Calculated properties

| compound | space group | case | theory | remark | result |
|---|---|---|---|---|---|
| Fe3PtPd2Ni2 | Amm2 | -1% biaxial strain in the (010) plane | DFT (PBEsol) | - | V/N 12.5 Å³/atom |
| RuBi2 | C2/m | - | PET-OMat-S (machine-learned potential) | - | V/N 25.6 Å³/atom |
| WTiO4 | I41md | +1.6% biaxial strain in the (001) plane | r2SCAN+rVV10 | doubtful: the average over energy may be far from the value at the Fermi level itself, and can even change the other way | density of states within about 0.4 eV of the Fermi energy 0.489 states/eV per atom |
| CoNi2Si4 | R-3m | - | DFT (PBEsol) | - | V/N 12.6 Å³/atom |
| PaRu2In | Fm-3m | -1.6% biaxial strain in the (001) plane | PET-MAD-S 1.6 (machine-learned potential) | - | lowest zone-centre optic mode frequency (negative when imaginary) 98.89 cm-1 |
| CoAg2Cu | P4/mmm | on the lattice of CoPt2Cu | SevenNet-0 (machine-learned potential) | - | G_H 33.51 GPa; modulus of elasticity (Hill average) 92.80 GPa; c11 200.9 GPa; c12 90.21 GPa; c13 120.7 GPa; c33 147.3 GPa |
| Ba5AgZn4 | P4/mmm | - | PET-MAD-S 1.6 (machine-learned potential) | without LO-TO splitting | highest optical phonon frequency at Γ 112 cm-1 |
| Sr4MgZnSb4 | Cm | -1.5% biaxial strain in the (001) plane | PET-OMAD-S (machine-learned potential) | - | strain energy 3.106 meV per atom; mean in-plane stress σ_∥ (positive = tensile) -1.078 GPa |
| Mo4CrW5Co2 | C2/m | - | r2SCAN meta-GGA | - | V/N 14.9 Å³/atom |
| PbB2HfO6 | R-3 | - | MACE-MPA-0 (machine-learned potential) | without LO-TO splitting | highest optical phonon frequency at Γ 1167 cm-1 |
| LaPdInGa2 | Imm2 | +4.5% biaxial strain in the (100) plane | r2SCAN meta-GGA | - | V/N 22.7 Å³/atom |
| AuTlCl4 | C2/m | on the lattice of AuTlBr4 | r2SCAN+rVV10 | doubtful | m_e* 1.39 m_0 |